Simulation summary

| Formula | Case | Theory | Remark | Transition-state energy referenced to the vapour-phase reactant [eV] |
|---|---|---|---|---|
| *MoF6 → *MoF5 + *F on NH*-precovered Mo(110), 10.7 NH* nm⁻² | 1.12 nm² cell | r²SCAN+rVV10//rev-vdW-DF2 | the same calculation in rev-vdW-DF2 missed its lab check on clean surfaces' barriers; any barrier to entering the layer is left out; DFT didn't follow the whole path | -2.44 |